* α-alumina, carbon replacing oxygen complexed with silicon replacing aluminum, charge 0, spin 1/2, about C1 symmetry, nucleus: O with 4 Al at 1.86 to 1.97 Å, 2.73 Å from the atom with the most spin: PBEsol on HSE06 geometries isotropic hyperfine interaction with the oxygen-17 nucleus -25.9 MHz, axial component of the ¹⁷O hyperfine tensor, (A∥ − A_iso)/2 -6.45 MHz, electric quadrupole interaction constant eQV_zz/h of O-17 2.20 MHz, Voronoi spin population of the atom 0.045 electrons
* monoclinic hafnium oxide [P21/c], carbon replacing oxygen complexed with lanthanum replacing hafnium, charge -2, spin 1/2, on the O site with 4 Hf at a mean 2.20 Å, about C1 symmetry, nucleus: O with 2 Hf at 1.97 to 2.05 Å and 1 La at 2.27 Å, 4.43 Å from the atom with the most spin: r²SCAN on HSE06 geometries (remark: in a test radical the isotropic part was over 25% off the all-electron value) isotropic hyperfine interaction with the oxygen-17 nucleus -11.3 MHz, axial component of the ¹⁷O hyperfine tensor, (A∥ − A_iso)/2 -2.39 MHz
* HfSiO4 [I41/amd], B on Si's site next to Y on Hf's site, charge -1, spin 1/2, about Cs symmetry, nucleus: O with 1 B at 1.48 Å, 1 Hf at 2.20 Å and 1 Y at 2.44 Å, with the most spin: DD-PBE0 on HSE06 geometries isotropic hyperfine interaction with the oxygen-17 nucleus -38.7 MHz, axial component of the ¹⁷O hyperfine tensor, (A∥ − A_iso)/2 -78.4 MHz, Voronoi spin population of the atom 0.480 electrons
* monoclinic zirconia [P21/c], gallium replacing zirconium, charge +1, spin 1, about C1 symmetry, nucleus: O with 3 Zr at 2.03 to 2.18 Å, 2.89 Å from the atom with the most spin: r²SCAN on HSE06 geometries (remark: a lower, rearranged state exists; in a test radical the isotropic part was over 25% off the all-electron value) isotropic hyperfine interaction with the oxygen-17 nucleus -3.13 MHz, axial component of the ¹⁷O hyperfine tensor, (A∥ − A_iso)/2 -3.08 MHz
* magnesium oxide, osmium replacing magnesium, charge +2, spin 1, about D4h symmetry, nucleus: O with 6 Mg at 2.09 to 2.13 Å, 3.62 Å from the atom with the most spin, mean of 8 alike: DD-PBE0 on HSE06 geometries isotropic hyperfine interaction with the oxygen-17 nucleus -0.09 MHz, axial component of the ¹⁷O hyperfine tensor, (A∥ − A_iso)/2 -0.17 MHz, electric quadrupole interaction constant eQV_zz/h of O-17 0.07 MHz, Voronoi spin population of the atom 0.000 electrons